## AlBO3 in C2/c
MPB, on r2SCAN with the gap of HSE06 results
shortest wavelength with anomalous dispersion in a waveguide: 469 nm